Simulation summary

1. Ge2Si3 (space group R3m), +2.4% shear strain between [11-20] and [0001]: PET-MAD-S 1.6 (machine-learned potential) energy relative to the unstrained cell 1.584 meV/atom, shear stress 1.011 GPa